Compound, Space group, System, Theory, 50% thermal conductivity accumulation frequency [cm⁻¹], 90% thermal conductivity accumulation frequency [cm⁻¹]
21H-CSi, -, temp. 600 K, DFT-r2SCAN, 203, 381
NaH6TeO6F, R3, at 300 K, r²SCAN+rVV10, 49, 119
O7Ta2Th, "C2/m, no. 12", temp. 300 K, DFT-r2SCAN, 71, 388
Li8O6Pu, "R-3, no. 148", temp. 300 K, DFT-r2SCAN, 57, 162
GdPS, Pnma, at 300 K, DFT-r2SCAN, 64, 144
rock-salt CaTe, -, temp. 600 K, r²SCAN+rVV10, 51, 91
BeMgP4Sn2, "I-4, no. 82", temp. 600 K, DFT-r2SCAN, 51, 107
Al5Pd4Ti, "P4/mmm, no. 123", temp. 600 K, DFT-r2SCAN, 76, 262
KTbGeS4, P21, at 600 K, r²SCAN+rVV10, 32, 100
AgVAsO6, C2/c, at 600 K, DFT-r2SCAN, 63, 191
Ba4O10PdTi2, "Cmce, no. 64", temp. 600 K, DFT-r2SCAN, 65, 444
GaLiMoRu, "F-43m, no. 216", temp. 300 K, DFT-r2SCAN, 105, 185
cubic Co3O4, -, temp. 600 K, r²SCAN+U, 108, 281
Si64Zn, "P-43m, no. 215", temp. 600 K, DFT-r2SCAN, 67, 217
Ba3Ru2O9, R-3c, at 600 K, DFT-r2SCAN, 41, 146
InGaF6, R-3, at 300 K, DFT-r2SCAN, 55, 156